First-principles data

N replacing O adjacent to C replacing Al in alpha-Al$_2$O$_3$ (space group R$\bar{3}$c, #167) (charge +1, spin 1/2, about C1 symmetry) was studied in DD-PBE0 on HSE06 geometries (remark: this charge is never the stable one), where its summed spin population Σρ(Al) equals 0.00 electrons, its summed spin population Σρ(C) equals 0.01 electrons, its summed spin population Σρ(N) equals 0.66 electrons and its summed spin population Σρ(O) equals 0.33 electrons.